9R Li (structure optimized with r2SCAN) was studied in r2SCAN, where its ρ₀λ product along a (constant mean free path approximation) equals 9.86 ×10⁻¹⁶ Ω m², its product of bulk resistivity and electron mean free path for current along c, with constant mean free path equals 9.72 ×10⁻¹⁶ Ω m² and its ρλ (constant λ, from direction-averaged σ) equals 9.81 ×10⁻¹⁶ Ω m².

Within r2SCAN + SOC, BaIr2P2 in I4/mmm (r2SCAN structure) is found to have a ρ₀λ product along a (constant mean free path approximation) of 14.9 ×10⁻¹⁶ Ω m², a product of bulk resistivity and electron mean free path for current along c, with constant mean free path of 17.4 ×10⁻¹⁶ Ω m² and a ρλ (constant λ, from direction-averaged σ) of 15.6 ×10⁻¹⁶ Ω m².

Within PBEsol, half-Heusler MgNiSb (structure optimized with r2SCAN) is found to have a resistivity–mean free path product, constant-λ approximation of 10.4 ×10⁻¹⁶ Ω m².

orthorhombic Lu3Ir3Ga8 in Immm (r²SCAN geometry, a < b < c setting) was studied in LAK, where its ρ₀λ product along a (constant mean free path approximation) equals 16.3 ×10⁻¹⁶ Ω m², its b-axis ρ₀λ figure of merit in the constant-mean-free-path approximation equals 20.0 ×10⁻¹⁶ Ω m², its product of bulk resistivity and electron mean free path for current along c, with constant mean free path equals 33.6 ×10⁻¹⁶ Ω m² and its ρλ (constant λ, from direction-averaged σ) equals 21.3 ×10⁻¹⁶ Ω m².